First-principles data

PbSnPo<sub>2</sub> [R-3m]
functional: HSE
calculated E<sub>gap</sub>: 0.25 eV